Simulation summary

## MgIrAs2 (magnesium iridium arsenide) (R3m, no. 160), at 4.5 GPa
PBE results
unit-cell edge length a: 4.005 Å
c-axis lattice parameter: 19.57 Å
crystal density: 6.715 g/cm³
mean nearest-neighbour distance: 2.396 Å
d_min(Ir–first shell): 2.340 Å
distance from iridium to the furthest atom in its first coordination sphere: 2.368 Å

## CdHgZn2S4 (P3m1)
PET-MAD-S 1.6 (machine-learned potential) results
heat of formation: -0.74 eV atom⁻¹

## KBiHf2O6 (Amm2), at 8 GPa
mBJ results
hole conductivity effective mass (directional harmonic mean): 1.931 m0

## LiAgGa2S4 (I-42m), +1.2% biaxial strain in the (001) plane
PBEsol results
strain energy: 1.424 meV atom⁻¹
⟨σ_∥⟩ (tension positive): 0.972 GPa